{"formula": "ZrNbWO6(AsO4)", "sg": "P2", "xc": "r2SCAN+rVV10", "calculated smallest valence-to-conduction band separation at the same k-point [eV]": 2.19}
{"formula": "CdGa₂GeAs₄", "sg": "Pmn2₁, #31", "xc": "HSE06", "calculated smallest valence-to-conduction band separation at the same k-point [eV]": 0.97}
{"formula": "TaO(AsO₄)", "sg": "Pnma, #62", "xc": "HSE06", "calculated smallest valence-to-conduction band separation at the same k-point [eV]": 4.78, "calculated SOC-corrected band gap [eV]": 4.72, "mass per unit volume [g/cc]": 5.06, "E_hull (compound itself excluded from the hull) [meV atom⁻¹]": -78}
{"formula": "GaAl4P5", "sg": "Cm", "xc": "HSE06", "calculated smallest valence-to-conduction band separation at the same k-point [eV]": 2.63, "calculated SOC-corrected band gap [eV]": 2.49, "mass per unit volume [g/cc]": 2.69, "E_hull (compound itself excluded from the hull) [meV atom⁻¹]": 7}